DFT results

## cadmium bismuth selenide (Cd₇BiSe₈) (#115), long dopant–dopant distance
SG4 results
remark: doubtful: it includes the strain energy of another functional's geometry
pair binding energy (negative = bound): 0.162 eV

## AuAs₂OF₁₁ (#1), pair in the close arrangement
HSE06+D3(BJ) results
remark: doubtful: it includes the strain energy of another functional's geometry
pair binding energy (negative = bound): 0.589 eV

## Ni₇SiAl₈ (#139), pair in the close arrangement
HSE06 results
remark: doubtful: it includes the strain energy of another functional's geometry
pair binding energy (negative = bound): 0.074 eV

## tantalum cadmium sulfide (Ta₅CdS₁₂) (#157), intermediate pair configuration
rVV10 results
remark: doubtful: the cells may differ in a second way, such as a distortion that only some of them made, so their differences needn't come from the stated change
pair binding energy (negative = bound): -0.991 eV

## BeAl6P2As5 (C2), middle pair
PET-OMAD-S (machine-learned potential) results
pair binding energy (negative = bound): 0.063 eV

## Cd₉Hg₆Te₂Se₁₃ (#8), long dopant–dopant distance
PBEsol results
pair binding energy (negative = bound): -0.126 eV

## Ru4BeSn7 (Imma), far pair
r2SCAN results
remark: doubtful
pair binding energy (negative = bound): -0.203 eV

## Pd₄Al₇Co intermetallic (#38), intermediate pair configuration
HSE06 results
remark: doubtful: it includes the strain energy of another functional's geometry
pair binding energy (negative = bound): -0.058 eV

## Ta₃W₃S₆SbTe₅ (#157), pair in the close arrangement
r2SCAN+rVV10+SOC results
remark: doubtful: it includes the strain energy of another functional's geometry
pair binding energy (negative = bound): -0.426 eV

## In8PCAs6 (Amm2), middle pair
GFN1-xTB (tight binding) results
pair binding energy (negative = bound): 0.009 eV

## Ca₂Ni₂OF₁₁ (#1), long dopant–dopant distance
MACE-MPA-0 (machine-learned potential) results
pair binding energy (negative = bound): 0.008 eV

## In₇GeN₆As₂ (#25), long dopant–dopant distance
HSE06 results
remark: doubtful: it includes the strain energy of another functional's geometry
pair binding energy (negative = bound): 0.338 eV

## Mg3Ti5BiO15 (P1), middle pair
r2SCAN results
remark: doubtful: the cell, or its vacuum, may be too small for this result
pair binding energy (negative = bound): -0.343 eV

## La6Pd12PtZn4 (Amm2), middle pair
PET-OMAD-S (machine-learned potential) results
pair binding energy (negative = bound): 0.448 eV

## Hf7TiZn2Ge2C4 (Aem2), far pair
r2SCAN+SOC results
remark: doubtful: it includes the strain energy of another functional's geometry
pair binding energy (negative = bound): 0.056 eV

## Ti4Si2CdSb5 (Cm), far pair
HSE06 results
remark: doubtful: it includes the strain energy of another functional's geometry
pair binding energy (negative = bound): 0.075 eV

## chromium antimonide (Cr₁₅Sb) (#71), pair in the close arrangement
HSE06 results
remark: doubtful: it includes the strain energy of another functional's geometry
pair binding energy (negative = bound): 0.600 eV

## Ga₁₃Si₂Al₅B₅As₂₅ (#1), pair in the close arrangement
PBEsol results
remark: doubtful
pair binding energy (negative = bound): 0.272 eV

## Ga₇Al₇O₁₂F₂ (#148), long dopant–dopant distance
r2SCAN+SOC results
remark: doubtful: it includes the strain energy of another functional's geometry
pair binding energy (negative = bound): 0.312 eV

## Ru₂Al₁₁Pb intermetallic (#1), long dopant–dopant distance
r2SCAN results
remark: doubtful: the reference from which the result counts may be unsound
pair binding energy (negative = bound): -0.158 eV

## NaAl11N12 (R3), far pair
r2SCAN+rVV10 results
remark: doubtful: it includes the strain energy of another functional's geometry
pair binding energy (negative = bound): -1.336 eV

## hafnium molybdenum germanide (Hf₁₀MoGe₅) (#6), intermediate pair configuration
r2SCAN+SOC results
remark: doubtful: it includes the strain energy of another functional's geometry
pair binding energy (negative = bound): 0.213 eV

## TiV₁₃Co₂ intermetallic (#8), pair in the close arrangement
PET-MAD-S 1.6 (machine-learned potential) results
remark: doubtful: the cells may differ in a second way, such as a distortion that only some of them made, so their differences needn't come from the stated change
pair binding energy (negative = bound): -0.337 eV

## niobium molybdenum carbide (Nb₂Mo₁₆C₉) (#8), long dopant–dopant distance
PET-OMat-S (machine-learned potential) results
pair binding energy (negative = bound): 0.015 eV

## In₂Al₅GeSb₆ (#1), intermediate pair configuration
PBEsol results
remark: doubtful: the reference from which the result counts may be unsound
pair binding energy (negative = bound): 0.128 eV

## Na₂Tl₆TeBr₇ (#8), intermediate pair configuration
r2SCAN results
pair binding energy (negative = bound): -0.655 eV

## Ca₆GaAu₇ intermetallic (#146), pair in the close arrangement
MACE-MPA-0 (machine-learned potential) results
remark: doubtful: the cells may differ in a second way, such as a distortion that only some of them made, so their differences needn't come from the stated change
pair binding energy (negative = bound): -0.255 eV

## ScTi₇Ni₄ intermetallic (#8), long dopant–dopant distance
HSE06 results
remark: doubtful: it includes the strain energy of another functional's geometry
pair binding energy (negative = bound): -0.183 eV

## cobalt nickel germanide (CoNi₆Ge) (#38), long dopant–dopant distance
PET-OMat-S (machine-learned potential) results
pair binding energy (negative = bound): 0.175 eV

## Ga₅SnP₂As₂Sb₂ (#8), long dopant–dopant distance
HSE06 results
remark: doubtful: it includes the strain energy of another functional's geometry
pair binding energy (negative = bound): -0.109 eV

## Zn₁₁CdS₂Se₁₀ (#1), pair in the close arrangement
HISS results
remark: doubtful: it includes the strain energy of another functional's geometry
pair binding energy (negative = bound): -0.042 eV

## strontium hafnium carbide (SrHf₇C₈) (#123), long dopant–dopant distance
PET-OMat-S (machine-learned potential) results
pair binding energy (negative = bound): 0.474 eV